First-principles data

[LAK] Al4CO4 in Cmc21, +2.25% shear strain between [010] and [100]: conduction-band effective mass = 0.40 m_0
[r2SCAN+D3(BJ)] Ga5Al3Se5S3 in P3m1, trigonal (remark: doubtful): conduction-band effective mass = 0.63 m_0